Crystal & Symmetry & Case & Functional & Remark & Result \\
\hline
GeNbS$_3$ & Pnma & - & r2SCAN+rVV10 & - & unscreened Drude plasma frequency ħω_p 2.00 eV; minimum Drude plasma frequency over polarization directions 0.66 eV; lowest-energy plasmon 1.75 eV; width of the transparency window above the plasmon 0.00 eV; solar absorptance of an opaque sample 65 %; visible light transmission (VLT) through a 10 nm film 53 % \\
Sc$_2$RuZn$_4$ & P4/nmm & - & DFT (r2SCAN) & - & orbital-resolved DOS at E$_F$ for Sc 3d (eV⁻¹ per Sc atom) 0.12; orbital-resolved DOS at E$_F$ for Ru 4d (eV⁻¹ per Ru atom) 0.25; orbital-resolved DOS at E$_F$ for Zn 3d (eV⁻¹ per Zn atom) 0.004 \\
Cd(BF$_4$)Br & C2/m & - & r2SCAN+rVV10 & - & E_above_hull 66 meV/atom; cohesive energy of the solid 4.30 eV/atom; volumetric mass density 4.12 g/cm3 \\
Ta14NbIr & Cmmm & 193Ir Mössbauer spectrum & DFT (r2SCAN) & - & chemical isomer shift of Ir relative to iridium metal 1.20 mm/s \\
Sc$_6$Fe$_2$Si & Immm & - & DFT (r2SCAN) & - & magnetic moment 0.19 Bohr magnetons per atom \\
CeYb(PO$_4$)$_2$ & C2 & - & r2SCAN+U & - & theoretical energy gap E$_g$ in the insulating spin channel 3.95 eV \\
Pr$_2$NCl$_3$ & Ibam & - & DFT (r2SCAN) & elastically unstable & second-order elastic constant C$_{11}$ 76.4 GPa; second-order elastic constant C$_{12}$ 34.8 GPa; second-order elastic constant C$_{13}$ 19.0 GPa; second-order elastic constant C$_{22}$ 90.1 GPa; second-order elastic constant C$_{23}$ 32.6 GPa; second-order elastic constant C$_{33}$ 106 GPa \\
YCu$_2$Sb$_2$O$_4$Se$_2$ & I4/mmm & - & r2SCAN+rVV10 & - & Drude plasma energy ħΩ_p 2.03 eV; √⟨v_F²⟩ 3.75 ×10⁵ m/s; resistivity–mean free path product (ρλ) 45.7 ×10⁻¹⁶ Ω m²; lowest plasma frequency ω$_p$ 0.58 eV; ħω_p (max) 2.45 eV; product of bulk resistivity and mean free path (ρ$_{0λ}$) along the optimal axis 31.6 ×10⁻¹⁶ Ω m² \\
KIr$_2$As$_2$ & I4/mmm & - & DFT (r2SCAN) & - & Fermi-level DOS including spin-orbit effects 0.26 per eV per atom \\
Na$_2$CdBr$_4$ & Cmmm & - & r2SCAN+rVV10 & - & DOS effective mass m$_d$* of the conduction band 0.38 m_0; effective conduction band density of states (300 K) 5.9e+18 per cm³; ΔE to next CB 2.27 eV; m$_h$ 3.0 m_0; DOS effective mass m*$_{DOS}$ (holes) 17 m_0; effective valence band density of states (300 K) 1.7e+21 per cm³ \\
C$_{14}$H$_{20}$N$_6$NiS$_4$ & P$\bar{1}$ & - & r2SCAN+rVV10 & - & electron effective mass along b 2.7 m_0 \\
LaZnAsSe & R$\bar{3}$m & - & r2SCAN+rVV10 & - & DOS effective mass m$_d$* of the conduction band 0.46 m_0; effective conduction band density of states (300 K) 7.9e+18 per cm³; ΔE to next CB 1.27 eV; m$_h$ 0.85 m_0; DOS effective mass m*$_{DOS}$ (holes) 1.4 m_0; effective valence band density of states (300 K) 4.2e+19 per cm³ \\
RbHg(HF$_2$)F$_4$ & P$\bar{1}$ & - & DFT (r2SCAN) & - & E_above_hull 0.0 meV/atom; cohesive energy of the solid 2.68 eV/atom; volumetric mass density 5.02 g/cm3; formation energy E$_f$ calculated with spin–orbit coupling (SOC) -1.716 eV/atom \\
Pu2Br3F2 & C2/m & - & r2SCAN+U & - & F 2p orbital occupancy per atom 5.5; mean energy of the filled fluorine 2p states measured from the valence band edge -7.32 eV \\
LiNb$_3$Rh$_4$Bi$_4$ & I$\bar{4}$2m & - & DFT (r2SCAN) & - & m$_e$* in the ab plane 0.72 m_0; electron effective mass along c 0.33 m_0 \\
K$_3$Zn$_2$SnF$_9$ & P$\bar{3}$m1 & - & DFT (r2SCAN) & - & V$_{zz}$ at the Zn nucleus 0.37 ×10²¹ V/m²; asymmetry parameter of the electric field gradient at Zn 0.00; magnitude of the Zn quadrupole coupling constant 1.10 MHz; highest NQR transition frequency for Zn 0.329 MHz; V$_{zz}$ at the Sn nucleus -4.61 ×10²¹ V/m²; asymmetry parameter of the electric field gradient at Sn 0.00 \\
Cs$_2$Si$_2$Se$_5$ & C2/c & - & r2SCAN+rVV10 shifted to the HSE06 gap & - & refractive index for 589 nm light polarised at an angle of 34° to the a-axis 2.20; refractive index along the b axis at 589 nm 2.21; refractive index at 589 nm at 51° to the c axis 2.22 \\
C4H6DyFO6 & C2/m & - & r2SCAN+rVV10 shifted to the HSE06 gap & 4f levels left out & direct absorption onset at α = 1 μm⁻¹ 6.85 eV; theoretical absorption onset relative to the band gap 0.25 eV; direct absorption onset at α = 10 μm⁻¹ 7.33 eV; α$_{dir}$(589 nm) 0.00 per μm; maximum theoretical PV efficiency for a 0.5-micrometer-thick absorber (direct absorption only) 0.0 % \\
Hf$_2$NbCo & P4/mmm & - & DFT (r2SCAN) & - & magnitude of the Nb quadrupole coupling constant 3.25 MHz; highest NQR transition frequency for Nb 0.541 MHz; V$_{zz}$ at the Co nucleus -1.36 ×10²¹ V/m²; asymmetry parameter of the electric field gradient at Co 0.00; magnitude of the Co quadrupole coupling constant 13.8 MHz; highest NQR transition frequency for Co 2.96 MHz \\
ZnCN$_3$H$_6$I$_3$ & P1 & - & r2SCAN+rVV10 shifted to the HSE06 gap & - & refractive index in the long-wavelength limit 1.87; high-frequency relative permittivity 3.50; refractive index at a wavelength of 589 nm 1.92; long-wavelength birefringence 0.094; birefringence at 589 nm 0.099; Abbe number V$_d$ 23 \\
BaAg$_3$Sn & I4mm & - & DFT (r2SCAN) & - & mean Bader atomic volume of barium 28.2 Å³; mean Bader atomic volume of silver 24.7 Å³; mean Bader atomic volume of tin 28.4 Å³ \\
Ba$_2$Bi$_2$O$_7$ & Imma & - & DFT (r2SCAN) & - & second-order elastic constant C$_{11}$ 200 GPa; second-order elastic constant C$_{12}$ 88.6 GPa; second-order elastic constant C$_{13}$ 58.2 GPa; second-order elastic constant C$_{22}$ 166 GPa; second-order elastic constant C$_{23}$ 78.2 GPa; second-order elastic constant C$_{33}$ 190 GPa \\
Ni$_{14}$PtGe & Amm2 & - & DFT (r2SCAN) & - & distance between nearest nickel atoms 2.44 angstrom; minimum Ni–Pt interatomic distance 2.50 angstrom; minimum Pt–Ge interatomic distance 2.50 angstrom \\
Pb$_3$Y$_2$Sn$_3$S$_{12}$ & Pmc2$_1$ & 119Sn Mössbauer spectroscopy & DFT (r2SCAN) & - & average isomer shift relative to CaSnO$_3$ or SnO$_2$ 1.18 mm/s \\